Calculated properties

1. interstitial H in amorphous InGaZnO4 of low density (4.75 g/cm³), charge +1, as a hydroxyl whose O is bonded to Ga at 1.87 Å, In at 2.21 Å, with the next O 3.07 Å from H: r2SCAN (remark: a learned potential made the glass; this method's wavenumbers just missed their lab check) harmonic wavenumber of the O–H stretching mode 3798 cm⁻¹, length of the O–H bond 0.964 Å, q_Bader(H) 0.60 e
2. a-In-Ga-Zn-O (In:Ga:Zn = 2:1:2) containing an H_i defect, charge -1, as a hydroxyl whose O is bonded to Zn at 2.13 Å, Zn at 2.21 Å, In at 2.21 Å, with the next O 2.69 Å from H: r2SCAN (remark: a learned potential made the glass; this method's wavenumbers just missed their lab check) harmonic wavenumber of the O–H stretching mode 3764 cm⁻¹, length of the O–H bond 0.965 Å, q_Bader(H) 0.56 e
3. hydrogen interstitial (H_i) in amorphous Ga-Zn oxide with Ga:Zn = 1:2, charge +1, as a hydroxyl whose O is bonded to Ga at 1.88 Å, Zn at 1.96 Å, with the next O 1.67 Å from H: r2SCAN (remark: a learned potential made the glass; this method's wavenumbers just missed their lab check) harmonic wavenumber of the O–H stretching mode 3142 cm⁻¹, length of the O–H bond 0.993 Å, q_Bader(H) 0.62 e
4. interstitial H in amorphous In-Ga-Zn oxide (In:Ga:Zn = 2:2:1), charge +1, as a hydroxyl whose O is bonded to Zn at 2.09 Å, In at 2.16 Å, Zn at 2.18 Å, with the next O 2.03 Å from H: r2SCAN (remark: a learned potential made the glass; this method's wavenumbers just missed their lab check) harmonic wavenumber of the O–H stretching mode 3510 cm⁻¹, length of the O–H bond 0.977 Å, q_Bader(H) 0.58 e